First-principles data

formula & space group & case & method & remark & result \\
\hline
CuRh4Zr5(110) surface & P4/mmm & 4.6-Å-thick slab & hybrid DFT (HSE06) & - & DOS within ~0.2 eV of E_F 0.643 states/eV per atom \\
Y2SiSe(10-10) surface & R-3m & 4.7-Å-thick slab & DFT (PBEsol) & - & surface energy per unit area 1.23 J m-2 \\
ordered Ga0.25Al0.75Sb & P3m1 & germanium-on-gallium substitution, site fraction 1/4 & DFT (r2SCAN) & - & lattice constant a 4.365 Å; c 14.33 Å; mean dopant-site bond length (CN = 4) 2.723 Å; ΔV/V (per-atom volumes) 0.517 % \\
AuSb & Fm-3m & - & DFT (PBEsol) & - & DOS within ~0.2 eV of E_F 0.470 states/eV per atom; Fermi-surface average of v_F 12.87 10⁵ m/s \\
Pd4PtZr & F-43m & - & SevenNet-l3i5 (machine-learned potential) & - & K_0 183 GPa \\
InAlBP3 & Imm2 & (010) surface, 5.5 Å film & DFT (PBEsol) & - & surface energy per unit area 0.90 J m-2 \\
YNa2KCl6 & R3 & tellurium-on-chlorine substitution (site 1 of 2), site fraction 1/18 & DFT (r2SCAN) & - & energy of substitution 3.48 eV \\
ordered WSe0.5Te1.5 & - & arsenic-on-tellurium substitution (site 1 of 3) in a sheet, site fraction 1/18 & hybrid DFT (HSE06) & doubtful: it includes the strain energy of another functional's geometry & energy of substitution 1.01 eV \\
anatase-type TaNO & - & - & DFT (r2SCAN) & - & K_0 222 GPa \\
La6NO5(010) surface & C2/m & 16.3-Å-thick slab & DFT (r2SCAN) & - & work function Φ 2.82 eV \\
Ir5Cr & P4/mmm & ruthenium-on-iridium substitution (site 2 of 3), site fraction 1/45 & r²SCAN+rVV10 & - & DOS within ~0.4 eV of E_F 0.883 states/eV per atom \\
Ti2HfN2(100) surface & Immm & 9.3-Å-thick slab & r²SCAN+D3(BJ)-ATM+SOC & - & work function Φ 3.26 eV \\
Al4In2AsPSb4 & Cm & - & SevenNet-0 (machine-learned potential) & - & V/N 29.2 A^3/atom \\
TiSnPt2S8 & P3m1 & neutral Pt vacancy (site 1 of 2), 36-atom cell & r²SCAN+rVV10 & - & mean outward relaxation of the nearest neighbours around the defect 0.040 Å; largest displacement of a host atom 0.287 Å \\
Al2InPSb2 & P3m1 & neutral aluminum antisite on the phosphorus site, 54-atom supercell, elemental reference states & MS1 & doubtful: it includes the strain energy of another functional's geometry & formation enthalpy 1.92 eV \\
K2VCl3F & Immm & (010) surface, 9.8 Å film & HSE12s & not the ground state & theoretical E_gap 3.72 eV \\